First-principles data

| crystal | case | method | remark | nuclear quadrupole coupling constant C_Q of ¹⁷O [MHz] | EFG asymmetry parameter η |
|---|---|---|---|---|---|
| amorphous InGaZnO4 | O atom (bonded to 2 In, 1 Ga and 1 Zn; 3.01 Å from the defect) at interstitial H (charge -1; as H on metal; nearest metals Zn at 1.6 Å, Ga at 1.7 Å, Zn at 3.0 Å, Zn at 3.2 Å and Ga at 3.3 Å) | DFT (r2SCAN) | such values missed their lab check; a learned potential made the glass; usually not the lowest form at this charge | -3.09 | 0.38 |